Computed values

GGA-PBEsol gives Mg3BeSeTe3 (Cm, monoclinic) a mean clamped-ion dielectric constant of 6.021 and a mean long-wavelength refractive index of 2.454.
LDA predicts that SiO2 (C2221) (+3.6% shear strain between [100] and [010]) has a mean clamped-ion dielectric constant of 2.240 and a mean long-wavelength refractive index of 1.497. Measurements on unstrained SiO2 (phase not stated) find an electronic permittivity of 2.37. Measurements on unstrained SiO2 (quartz, P3121) find a refractive index of 1.544 (at 589 nm, birefringent).
GGA-PBEsol predicts that Ga5BP6 (Pmm2, orthorhombic) (remark: doubtful) has a mean clamped-ion dielectric constant of 10.91, an average lattice thermal conductivity at 300 K of 34.44 W/mK, a directionally averaged lattice thermal conductivity at 300 K without isotope scattering of 35.89 W/mK and a mean long-wavelength refractive index of 3.304.
r²SCAN gives KNaLi2Be4P4 (C2/m) a mean clamped-ion dielectric constant of 6.999 and a mean long-wavelength refractive index of 2.646.
GGA-PBEsol predicts that Al2Au2Se3Te (C2, monoclinic) (P = 4 GPa) (remark: doubtful) has a mean clamped-ion dielectric constant of 11.94 and a mean long-wavelength refractive index of 3.456.
GGA-PBEsol gives CuAuCs4As2 (C2/m, monoclinic) (P = 2 GPa) (remark: doubtful) a mean clamped-ion dielectric constant of 8.341 and a mean long-wavelength refractive index of 2.888.
GGA-PBEsol predicts that LiNaCl2 (Amm2, orthorhombic) has a mean clamped-ion dielectric constant of 2.387 and a mean long-wavelength refractive index of 1.545.
GGA-PBEsol gives AuLaSrSTe2 (Cmcm, orthorhombic) (ε_biax = -0.8% in the (001) plane) (remark: doubtful) a mean clamped-ion dielectric constant of 10.43 and a mean long-wavelength refractive index of 3.230.
SG4 predicts that CdTiO3 (cadmium titanate) (R3c, rhombohedral) (at the lattice parameters of MgTiO3) has a mean clamped-ion dielectric constant of 6.583, a mean long-wavelength refractive index of 2.566 and a double refraction (ne − no) of -0.016.
GGA-PBEsol predicts that BeRbBr3 (Cmc2_1, orthorhombic) has a mean clamped-ion dielectric constant of 2.943 and a mean long-wavelength refractive index of 1.716.
r2SCAN+D3(BJ) predicts that TiCdLiNaO4 (I-4, tetragonal) (ε_biax = +1.5% in the (001) plane) has a mean clamped-ion dielectric constant of 3.384, a mean long-wavelength refractive index of 1.840 and a double refraction (ne − no) of 0.041.
GGA-PBEsol predicts that C (Fd-3m) has a mean clamped-ion dielectric constant of 5.795, a mean long-wavelength refractive index of 2.407 and a double refraction (ne − no) of 0.000. Experiment gives it an electronic permittivity of 5.76 (diamond, square of refractive index) and a refractive index of 2.42 (diamond, visible light). Experiment gives C (graphite, P63/mmc) a size of the birefringence of 0.5 (single crystal).
GGA-PBEsol gives LaLuCu2O2Se2 (P4mm) (+2% biaxial strain in the (100) plane) (remark: doubtful) a mean clamped-ion dielectric constant of 8.628 and a mean long-wavelength refractive index of 2.937.
GGA-PBEsol predicts that ZrBa2Li2S5 (C2/m, monoclinic) (remark: doubtful) has a mean clamped-ion dielectric constant of 6.245 and a mean long-wavelength refractive index of 2.499.
GGA-PBEsol predicts that Ag3LiNa2C6 (R32, rhombohedral) has a mean clamped-ion dielectric constant of 3.846 and a mean long-wavelength refractive index of 1.961.
GGA-PBEsol gives Mg3BeTe4 (Cm, monoclinic) a mean clamped-ion dielectric constant of 6.154 and a mean long-wavelength refractive index of 2.481.